formula & space group & case & theory & remark & result & lab value \\
\hline
Hf₂ZrS₆ & No. 12 & two-dimensional crystal, thickness 1 layer & RPBE & doubtful: it includes the strain energy of another functional's geometry & formation enthalpy -1.61 eV/atom & - \\
NbWSSe3 & Pmm2 & - & r2SCAN+rVV10 & - & lattice parameter a 3.356 angstrom; lattice parameter b 12.79 angstrom; unit-cell parameter c 5.808 angstrom & - \\
zinc-blende GaP & No. 216 & neutral V_P, 32 atoms per supercell & DFT (LDA) & - & calculated maximum gap around the Fermi energy 0.813 eV; calculated occupied-unoccupied gap 0.000 eV & undoped GaP (zincblende, F-43m): band gap = 2.3 eV (300 K) \\
BaTe & - & (110)-oriented film, slab thickness of about 10 Å & HSE06@PBE & - & E_vac − E_CBM 2.23 eV & - \\
InGa7As7Se & P1 & close pair & DFT-r2SCAN & - & calculated maximum gap around the Fermi energy 0.607 eV; calculated occupied-unoccupied gap 0.000 eV & - \\
CuO & No. 131 & (1 0 1) face, thickness t = 5.1 Å & PBE+D3(BJ) & - & mean density of states in a window of roughly ±0.2 eV centred on EF 0.707 states/eV per atom & - \\
SbBr₃ & No. 148 & two-dimensional crystal, 3L & r2SCAN+D3(BJ) & - & IP 6.91 eV & - \\
HgZnSeTe & No. 160 & (112̄0) face, thickness t = 4.4 Å & DFT-HSE06 & - & E_vac − E_CBM 3.48 eV & - \\